First-principles data

Q: What does HSE06 at r2SCAN's lattice give for a Sc-for-Ga substitution complexed with a Mg-for-Ga substitution (Sc_Ga–Mg_Ga) in wurtzite gallium mononitride (charge -1, Cs symmetry, local vibrational mode: the 2nd highest of 3, in a phonon gap) (remark: its lab check passed, but had no case like this)?
A: The harmonic wavenumber is 374 cm-1.

Task: estimate the GGA-PBEsol result for the band of the Al-O stretch of OH bonded to Al (mixed with the motion of the slab's own bonds; one mode per cell) at the reacting site before the step O-H* + SiMe3(NMe2) → O-SiMe3* + HNMe2 on amorphous Al₂O₃ with a surface OH density of 7.2 nm⁻² (1.1 nm² supercell) (remark: such values missed their lab check in r2SCAN+rVV10; one small patch, and a learned potential made the glass).
Answer: harmonic wavenumber 798 cm-1

Task: estimate the r2SCAN+rVV10 result for the band of the rock of CH3 bonded to Si (mixed with the antisymmetric Si-C stretch of CH3 bonded to Si; the 3rd highest in wavenumber of 3 such; one mode per cell) at the reacting site before the step O-H* + O-SiMe2(NMe2)* → (O)2SiMe2* + HNMe2 (earlier: SiMe2(NMe2)2 binds at O-H and loses NMe2 as HNMe2) on amorphous SiO₂ with a surface OH density of 4.1 nm⁻² (1.5 nm² supercell) (remark: such values missed their lab check in r2SCAN+rVV10; one small patch, and a learned potential made the glass).
Answer: harmonic wavenumber 689 cm-1 and harmonic wavenumber with D in place of H 553 cm-1

Task: estimate the PBEsol at r2SCAN's lattice result for Cl at an interstitial site complexed with C on a lattice site (Clᵢ–C_Si) in diamond cubic elemental silicon (charge -1, Cs but nearly C3v symmetry, local vibrational mode: the highest of 3).
Answer: harmonic wavenumber (64-site cell, one k-point) 707 cm-1